1. perovskite CaNbO₃, face: (0 1 0): r²SCAN+rVV10 γ_(010) for the most stable termination 0.53 J/m², work function Φ of the (010) surface (lowest-energy termination) 2.48 eV
2. Co₃O₁₀Sr₄ (P2₁/c), face: (0 1 0): DFT-r2SCAN γ_(010) for the most stable termination 0.71 J/m²
3. Y8C5 (C2/m), face: (0 1 0): DFT-r2SCAN γ_(010) for the most stable termination 1.22 J/m²
4. Al₂Mo (Cmcm), face: (0 1 0): DFT-r2SCAN γ_(010) for the most stable termination 1.83 J/m², work function Φ of the (010) surface (lowest-energy termination) 4.38 eV
5. orthorhombic CoLa₂O₄, face: (0 1 0): DFT-r2SCAN γ_(010) for the most stable termination 1.09 J/m²
6. Si₄Ta₃Zr₂ (P2₁/c), face: (0 1 0): DFT-r2SCAN γ_(010) for the most stable termination 2.34 J/m²
7. NSc₂Zn (Cmcm), face: (0 1 0): DFT-r2SCAN γ_(010) for the most stable termination 1.60 J/m², work function Φ of the (010) surface (lowest-energy termination) 3.08 eV
8. Sr2MgSb2 (Cmc21), face: (0 1 0): r²SCAN+rVV10 γ_(010) for the most stable termination 0.75 J/m²